First-principles data

According to PBEsol, interstitial O at the asymmetric 64° grain boundary (8 -9 1 12)/(3 2 -5 -18) in hcp Ru (site ranked 116 of 159 from the most stable by a learned potential, 0.8 solute atoms per nm²) (remark: not checked against measurements) has an impurity segregation energy from the most stable site in the ruthenium bulk (negative if the impurity is bound) of -0.56 eV.